First-principles data

crystal  space group  case  theory  remark  result
AsGa  -  magnesium dopant on a gallium site neighboring a gallium vacancy  r²SCAN  Mg_Ga–v_Ga(0) can rearrange into a lower defect; the host may rearrange around Mg_Ga–v_Ga(0); Mg_Ga–v_Ga can rearrange into a lower defect  metastable transition level above valence band (0/-1) 0.21 eV
LiZn(CO3)(OH)  Pmn2_1, orthorhombic  hole trapped by its own lattice distortion  r²SCAN  -  trapping energy 0.85 eV; level above valence band 2.24 eV; distortion energy 1.39 eV; hopping barrier 0.40 eV
Nb  -  niobium-vacancy-assisted migration of niobium-site palladium  r²SCAN  -  migration barrier (in all three dimensions) 1.17 eV; top of the highest hop in which the guest moves 1.17 eV; activation energy of diffusion 3.75 eV; vacancy formation energy 2.82 eV; solute-vacancy binding energy (positive if they attract) 0.24 eV
okayamalite (B2Ca2O7Si)  -  lithium dopant on a calcium site  r2SCAN with HSE06 band edges  further charges may be stable  transition level above valence band (0/-1) 2.01 eV; transition level below conduction band (0/-1) 5.71 eV
O5SSn  C2/c, monoclinic  (1 0 0) face, O-terminated, with O and SnOS beneath, from the bulk band edges  HSE06  -  ionization energy 9.69 eV
AsP3Sn2Zn2  C2, monoclinic  nickel dopant on a tin site  r2SCAN with HSE06 band edges  further charges may be stable  emission width at 300 K (hole capture at charge -2) 0.21 eV
BaLa5Te8  I-4, tetragonal  (1 0 1) face, terminated by a half layer of Te, with Ba beneath and, on the other side, terminated by a half layer of Te, with La and Te beneath  r2SCAN+rVV10  -  mean surface energy 0.73 J/m²; mean tensile surface stress averaged over directions 1.0 N/m
S2Sc2Te  Immm, orthorhombic  (0 1 0) face, S2Sc2Te-terminated, with S2Sc2Te beneath, from the bulk band edges  HSE06  -  electron affinity 4.15 eV